Simulation summary

1. TaVMoWO11 (R3m): PBE+D3(BJ) energy of mixing ΔE_mix (reference states: TaVMo2O11 and TaVW2O11, both in space group R3m) 0.226 meV/atom